First-principles data

Compound & Case & Method & Remark & Result \\
\hline
H diffusion along the coincidence interface of Cu(111) with Ta-terminated WC-type TaN(0001) & matched at 4:3 surface cells, rotated by 30°, TaN strained by -0.6% and -0.6% & r²SCAN & this method missed its lab check; an idealized interface & energy barrier for interstitial hydrogen migration parallel to [$\bar{1}$01] 0.48 eV; energy barrier for interstitial hydrogen migration parallel to [1$\bar{2}$1] 0.48 eV \\
H transport along the Σ9 (221) symmetric [1$\bar{1}$0]-tilt grain boundary in face-centered cubic Ir & - & PBEsol & the same calculation in r2SCAN missed its lab check & energy barrier for interstitial hydrogen migration parallel to [1$\bar{1}$0] 0.18 eV; energy barrier for interstitial hydrogen migration parallel to [11$\bar{4}$] 0.97 eV \\